| Compound | Case | Theory | Remark | Magnesium-25 quadrupole coupling constant eQV_zz/h [MHz] | Atomic spin population (Voronoi partitioning) [electrons] |
|---|---|---|---|---|---|
| MgO | Al_Mg–H_i complex, charge +1, spin 1/2, about Cs symmetry, nucleus: Mg with 1 H at 1.87 Å and 6 O at 2.07 to 2.20 Å, 1.87 Å from the atom with the most spin, mean of 2 alike | PBEsol on HSE06 geometries | this charge is never the stable one | -1.76 | 0.002 |